Computed values

compound	case	functional	ionization potential [eV]
tetragonal barium peroxide	(1 0 0) face, 9.4 Å film	DFT-r2SCAN	3.41